{"compound": "Ga3BAs4", "space_group": "Cm", "method": "r2SCANh", "theoretical VBM–CBM gap [eV]": 1.2}
{"compound": "CdScRhPt", "space_group": "F-43m", "method": "PBEsol+DMFT", "theoretical VBM–CBM gap [eV]": 0.0}